ordered AlSi0.25Ge0.75P (No. 8), -2% biaxial strain parallel to (001) | PBEsol (remark: without LO-TO splitting) | highest Γ-point phonon frequency 452 1/cm
Cu2SiS3 (Cmc21), -3% biaxial strain in the (001) plane, other dimensions held | HSE06 (remark: without LO-TO splitting) | highest Γ-point phonon frequency 604 1/cm
NbTi3Sb2P2 (P3m1), +1.5% uniaxial strain along [0001] | r2SCAN (remark: without LO-TO splitting) | highest Γ-point phonon frequency 412 1/cm
barium oxide BaO3 (No. 41) | optB88-vdW (remark: without LO-TO splitting) | highest Γ-point phonon frequency 840 1/cm
magnesium thioindate (No. 121) | PET-OMat-S+D3(BJ) (machine-learned potential) (remark: without LO-TO splitting) | highest Γ-point phonon frequency 347 1/cm
dinickel boride (No. 140), +1% biaxial strain parallel to (001) | PBEsol (remark: without LO-TO splitting) | highest Γ-point phonon frequency 482 1/cm
HfTaPt4 (Pmmm) | r2SCAN (remark: without LO-TO splitting) | highest Γ-point phonon frequency 179 1/cm
intermetallic AuPd2Sn (No. 156) | PBEsol (remark: without LO-TO splitting) | highest Γ-point phonon frequency 205 1/cm